Computed values

| crystal | symmetry | theory | remark | mixing enthalpy with respect to I4/mcm SrZrO3 and I4/mcm SrHfO3 [meV atom⁻¹] |
|---|---|---|---|---|
| Sr2HfZrO6 | I4/m | MACE-MPA-0 (machine-learned potential) | doubtful: the cell and its end members may not have kept one structure | 0.896 |